Relaxed structures from a DFT study of Ti at the Σ5 (001) twist grain boundary in fcc Ir

They can include metastable forms and reference structures, such as a clean host or a free molecule. Learned potentials proposed many of the starting structures, and made any amorphous part.

A bicrystal and its third vector (Ir139Ti), relaxed in r2SCAN:
140
Lattice="6.0794 6.0794 0.01 -6.0794 6.0794 0.0006 -1.2017 -2.409 27.4323" pbc="T T T"
Ir 0.003 0.001 0.863
Ir 0.001 6.08 0.861
Ir -1.226 2.445 1.162
Ir 1.235 3.634 1.171
Ir -2.441 4.848 1.162
Ir 3.639 4.849 1.171
Ir -3.631 7.309 1.17
Ir 2.448 7.309 1.169
Ir -1.227 8.525 1.171
Ir 1.235 9.714 1.171
Ir 0.609 1.812 3.001
Ir -3.035 3.039 3.029
Ir 3.044 3.039 3.04
Ir -0.601 4.269 2.993
Ir -4.263 5.475 2.992
Ir 1.816 5.474 3.002
Ir -1.808 6.684 3.002
Ir 4.271 6.684 3.002
Ir 0.609 7.891 3.001
Ir -0.601 10.348 3.002
Ir 0.005 0 4.941
Ir -1.201 2.433 4.928
Ir 1.209 3.644 4.938
Ir -2.43 4.875 4.927
Ir 3.649 4.874 4.938
Ir 0.004 6.08 4.94
Ir -3.64 7.284 4.939
Ir 2.439 7.284 4.938
Ir -1.2 8.513 4.939
Ir 1.209 9.724 4.938
Ir 0.627 1.819 6.862
Ir -3.035 3.039 6.851
Ir 3.045 3.039 6.863
Ir -0.617 4.258 6.851
Ir -4.254 5.458 6.852
Ir 1.825 5.457 6.861
Ir -1.815 6.701 6.863
Ir 4.263 6.7 6.861
Ir 0.628 7.9 6.861
Ir -0.617 10.337 6.862
Ir 0.005 -0.003 8.783
Ir -1.199 2.435 8.777
Ir 1.21 3.646 8.785
Ir -2.427 4.872 8.775
Ir 3.649 4.873 8.786
Ir 0.005 6.079 8.782
Ir -3.641 7.282 8.786
Ir 2.44 7.284 8.786
Ir -1.2 8.514 8.787
Ir 1.211 9.724 8.787
Ir -1.803 0.605 10.713
Ir 0.611 1.809 10.721
Ir -3.036 3.038 10.675
Ir 3.042 3.034 10.684
Ir -0.6 4.268 10.714
Ir -4.262 5.47 10.725
Ir 1.822 5.473 10.722
Ir -1.806 6.685 10.724
Ir 0.61 7.887 10.722
Ir -0.602 10.345 10.724
Ir -1.227 2.448 12.543
Ir -4.854 3.621 12.54
Ir -2.442 4.849 12.548
Ir -3.629 7.309 12.547
Ir 1.233 3.634 12.552
Ir 3.643 4.845 12.558
Ir 2.458 7.307 12.551
Ir -1.23 8.521 12.553
Ir 0.016 0.005 12.85
Ir 0.011 6.064 12.833
Ir -3.016 3.066 14.58
Ir 3.051 3.082 14.61
Ir -0.55 1.862 14.893
Ir -5.427 4.329 14.884
Ir 0.62 4.333 14.889
Ir -1.787 5.523 14.887
Ir 4.31 5.551 14.872
Ir -4.239 6.724 14.9
Ir 1.827 6.724 14.895
Ir -0.564 7.931 14.89
Ti -1.207 9.793 16.643
Ir -2.379 1.247 16.704
Ir 1.297 2.5 16.715
Ir -1.194 3.695 16.707
Ir -3.639 4.874 16.719
Ir 2.477 4.894 16.705
Ir -2.388 7.367 16.714
Ir 1.241 8.563 16.717
Ir 0.03 0.037 16.762
Ir 0.002 6.16 16.759
Ir -1.793 -0.571 18.634
Ir -3.009 3.082 18.642
Ir 3.086 3.095 18.641
Ir -5.45 4.287 18.642
Ir 0.64 4.299 18.648
Ir -0.565 1.885 18.655
Ir -1.812 5.526 18.658
Ir -4.21 6.733 18.661
Ir 1.872 6.728 18.658
Ir -0.574 7.97 18.658
Ir 0.032 0.037 20.579
Ir -2.401 1.282 20.576
Ir -4.838 2.474 20.564
Ir 1.231 2.463 20.585
Ir -1.181 3.701 20.558
Ir -3.596 4.923 20.593
Ir 2.469 4.909 20.573
Ir 0.045 6.111 20.595
Ir -2.391 7.356 20.575
Ir -1.184 9.781 20.561
Ir -1.784 -0.55 22.488
Ir -0.572 1.863 22.499
Ir -3.016 3.086 22.485
Ir 3.062 3.094 22.49
Ir -5.425 4.298 22.499
Ir 0.652 4.306 22.498
Ir -1.792 5.529 22.501
Ir -4.222 6.736 22.508
Ir 1.86 6.735 22.508
Ir -0.578 7.942 22.497
Ir 0.045 0.049 24.439
Ir -2.408 1.265 24.426
Ir -4.828 2.47 24.428
Ir 1.251 2.473 24.437
Ir -1.183 3.695 24.387
Ir -3.612 4.921 24.437
Ir 2.467 4.923 24.437
Ir 0.042 6.128 24.438
Ir -2.412 7.345 24.439
Ir -1.185 9.773 24.398
Ir -1.778 -0.573 26.257
Ir -0.581 1.888 26.268
Ir -2.989 3.097 26.258
Ir 3.09 3.1 26.269
Ir -5.455 4.292 26.268
Ir 0.624 4.296 26.268
Ir -1.782 5.505 26.267
Ir -0.586 7.964 26.267
Ir -4.223 6.735 26.578
Ir 1.86 6.737 26.579
